DFT results

formula & case & theory & remark & bond strength (BDE, 0 K) [eV] \\
\hline
the gas-phase dissociation Si2Cl6 → Si(SiCl3)Cl2 + Cl & - & r2SCAN-D4//ωB97X-D3(BJ) & not checked against measurements & 4.48 \\
gas-phase dissociation SnMe(OH)3 → SnMe(OH)2 + OH & - & r2SCAN-D4//ωB97X-D3(BJ) & not checked against measurements & 3.73 \\
the gas-phase dissociation As(NH2)3 → As(NH2)2 + NH2 & - & r2SCAN-D4//ωB97X-D3(BJ) & not checked against measurements & 2.80 \\
the gas-phase dissociation TaF(OH) → Ta(OH) + F & - & r2SCAN-D4//ωB97X-D3(BJ) & not checked against measurements; a ground state's spin is unsure & 7.08 \\
cleavage of the As(SiH3)–H bond in gas-phase AsH(SiH3) & - & B2GP-PLYP-D3(BJ)//ωB97X-D3(BJ) & not checked against measurements & 2.84 \\
the gas-phase dissociation MoCl2 → MoCl + Cl & - & PBE0-D3(BJ)//ωB97X-D3(BJ) & not checked against measurements & 3.90 \\
the gas-phase dissociation IrH2F → IrHF + H & - & PBE0-D3(BJ)//ωB97X-D3(BJ) & not checked against measurements; a ground state's spin is unsure & 3.08 \\
the gas-phase dissociation Mo(CO)5(OH2) → Mo(CO)4(OH2) + CO & - & PBE0-D3(BJ)//ωB97X-D3(BJ) & not checked against measurements & 1.53 \\
unimolecular gas-phase decomposition of W(CF3)F5 to WF5 + CF3 & - & B2GP-PLYP-D3(BJ)//ωB97X-D3(BJ) & not checked against measurements & 1.74 \\
gas-phase dissociation BF3(NCMe) → BF2(NCMe) + F & NCMe: acetonitrile & ωB97M-V//ωB97X-D3(BJ) & not checked against measurements & 5.89 \\
cleavage of the TaH2F2–F bond in gas-phase TaH2F3 & - & PBE0-D3(BJ)//ωB97X-D3(BJ) & not checked against measurements & 5.68 \\
the gas-phase dissociation AlI3 → AlI2 + I & - & r2SCAN-D4//ωB97X-D3(BJ) & not checked against measurements & 3.24 \\
cleavage of the HfCl2(OCH2CF3)–Cl bond in gas-phase HfCl3(OCH2CF3) & - & B2GP-PLYP-D3(BJ)//ωB97X-D3(BJ) & not checked against measurements & 5.30 \\
cleavage of the SiHCl2SiCl2–Cl bond in gas-phase Si2HCl5 & parent molecule: pentachlorodisilane & ωB97M-V//ωB97X-D3(BJ) & not checked against measurements & 4.64 \\
the gas-phase dissociation GaCl3(PH3) → GaCl2(PH3) + Cl & - & B2GP-PLYP-D3(BJ)//ωB97X-D3(BJ) & not checked against measurements & 4.36 \\
the gas-phase dissociation Si2Br6 → SiBr3SiBr2 + Br & parent molecule: hexabromodisilane & PBE0-D3(BJ)//ωB97X-D3(BJ) & not checked against measurements & 3.71 \\